formula & case & theory & remark & result \\
\hline
gaseous GeMe3(NEt2) & name: (diethylamino)trimethylgermane & G0W0@ωB97X-D3(BJ)//ωB97X-D3(BJ) & - & binding energy of the occupied level numbered 13 from the HOMO, degenerate sets counted once 16.8 eV; binding energy of the occupied level numbered 14 from the HOMO, degenerate sets counted once 18.9 eV \\
gaseous TaCl4(SMe) & name: tetrachloro(methanethiolato)tantalum & G0W0@ωB97X-D3(BJ)//ωB97X-D3(BJ) & not checked against measurements & binding energy of the occupied level numbered 13 from the HOMO, degenerate sets counted once 24.6 eV; binding energy of the occupied level numbered 14 from the HOMO, degenerate sets counted once 24.8 eV; binding energy of the occupied level numbered 15 from the HOMO, degenerate sets counted once 25.5 eV \\
gaseous Rh(iPr-amd)(CO)2 & name: dicarbonyl(N,N'-diisopropylacetamidinato)rhodium & G0W0@ωB97X-D3(BJ)//ωB97X-D3(BJ) & not checked against measurements & binding energy of the occupied level numbered 13 from the HOMO, degenerate sets counted once 14.3 eV; binding energy of the occupied level numbered 14 from the HOMO, degenerate sets counted once 14.7 eV; binding energy of the occupied level numbered 15 from the HOMO, degenerate sets counted once 15.2 eV; binding energy of the occupied level numbered 16 from the HOMO, degenerate sets counted once 15.4 eV; binding energy of the occupied level numbered 17 from the HOMO, degenerate sets counted once 15.5 eV; binding energy of the occupied level numbered 18 from the HOMO, degenerate sets counted once 15.7 eV \\
gaseous Ni(CO)2(NCMe) & name: (acetonitrile)dicarbonylnickel & G0W0@ωB97X-D3(BJ)//ωB97X-D3(BJ) & not checked against measurements & binding energy of the occupied level numbered 13 from the HOMO, degenerate sets counted once 17.2 eV; binding energy of the occupied level numbered 14 from the HOMO, degenerate sets counted once 19.1 eV; binding energy of the occupied level numbered 15 from the HOMO, degenerate sets counted once 24.5 eV; binding energy of the occupied level numbered 16 from the HOMO, degenerate sets counted once 28.3 eV; binding energy of the occupied level numbered 17 from the HOMO, degenerate sets counted once 35.1 eV \\
gaseous SiMe3(NC4H8) & name: trimethyl(pyrrolidino)silane & G0W0@ωB97X-D3(BJ)//ωB97X-D3(BJ) & - & binding energy of the occupied level numbered 13 from the HOMO, degenerate sets counted once 17.1 eV; binding energy of the occupied level numbered 14 from the HOMO, degenerate sets counted once 19.1 eV; binding energy of the occupied level numbered 15 from the HOMO, degenerate sets counted once 19.3 eV \\
gaseous AsH(tBu) & name: (tert-butyl)hydridoarsenic & G0W0@ωB97X-D3(BJ)//ωB97X-D3(BJ) & not checked against measurements & binding energy of the occupied level numbered 13 from the HOMO, degenerate sets counted once 20.0 eV; binding energy of the occupied level numbered 14 from the HOMO, degenerate sets counted once 22.5 eV; binding energy of the occupied level numbered 15 from the HOMO, degenerate sets counted once 25.6 eV \\
gaseous Rh(hfac)(CO)2 & name: dicarbonyl(hexafluoroacetylacetonato)rhodium & G0W0@ωB97X-D3(BJ)//ωB97X-D3(BJ) & not checked against measurements & binding energy of the occupied level numbered 13 from the HOMO, degenerate sets counted once 16.1 eV; binding energy of the occupied level numbered 14 from the HOMO, degenerate sets counted once 16.1 eV; binding energy of the occupied level numbered 15 from the HOMO, degenerate sets counted once 16.2 eV; binding energy of the occupied level numbered 16 from the HOMO, degenerate sets counted once 16.8 eV; binding energy of the occupied level numbered 17 from the HOMO, degenerate sets counted once 17.0 eV; binding energy of the occupied level numbered 18 from the HOMO, degenerate sets counted once 17.0 eV \\
gaseous Cu(OiPr) & name: isopropoxocopper & G0W0@ωB97X-D3(BJ)//ωB97X-D3(BJ) & not checked against measurements & binding energy of the occupied level numbered 13 from the HOMO, degenerate sets counted once 15.5 eV; binding energy of the occupied level numbered 14 from the HOMO, degenerate sets counted once 18.5 eV; binding energy of the occupied level numbered 15 from the HOMO, degenerate sets counted once 22.1 eV; binding energy of the occupied level numbered 16 from the HOMO, degenerate sets counted once 23.7 eV; binding energy of the occupied level numbered 17 from the HOMO, degenerate sets counted once 28.9 eV \\
gaseous Ru(C4H6) & name: (butadiene)ruthenium & G0W0@ωB97X-D3(BJ)//ωB97X-D3(BJ) & not checked against measurements & binding energy of the occupied level numbered 13 from the HOMO, degenerate sets counted once 22.4 eV; binding energy of the occupied level numbered 14 from the HOMO, degenerate sets counted once 25.0 eV \\
gaseous YEtCl2 & name: dichloro(ethyl)yttrium & G0W0@ωB97X-D3(BJ)//ωB97X-D3(BJ) & not checked against measurements & binding energy of the occupied level numbered 13 from the HOMO, degenerate sets counted once 33.1 eV \\
gaseous Hf(NEt2)2 & name: bis(diethylamido)hafnium & G0W0@ωB97X-D3(BJ)//ωB97X-D3(BJ) & not checked against measurements & binding energy of the occupied level numbered 13 from the HOMO, degenerate sets counted once 16.4 eV; binding energy of the occupied level numbered 14 from the HOMO, degenerate sets counted once 18.6 eV; binding energy of the occupied level numbered 15 from the HOMO, degenerate sets counted once 20.8 eV; binding energy of the occupied level numbered 16 from the HOMO, degenerate sets counted once 22.8 eV; binding energy of the occupied level numbered 17 from the HOMO, degenerate sets counted once 24.1 eV; binding energy of the occupied level numbered 18 from the HOMO, degenerate sets counted once 26.9 eV \\
gaseous W(CO)3(PH3) & name: tricarbonyl(phosphine)tungsten & G0W0@ωB97X-D3(BJ)//ωB97X-D3(BJ) & not checked against measurements & binding energy of the occupied level numbered 13 from the HOMO, degenerate sets counted once 18.2 eV; binding energy of the occupied level numbered 14 from the HOMO, degenerate sets counted once 21.9 eV; binding energy of the occupied level numbered 15 from the HOMO, degenerate sets counted once 32.9 eV; binding energy of the occupied level numbered 16 from the HOMO, degenerate sets counted once 33.6 eV \\